Within HSE06 hybrid DFT, a substitutional nitrogen impurity at the oxygen site (N_O) in tetragonal Rb2HgO2 [I4/mmm] (1 out of 18) (remark: doubtful) is found to have a calculated max. energy gap near EF of 2.137 eV.